DFT results

Ga2NSb [No. 156] by HSEsol => calculated band gap 0.00 eV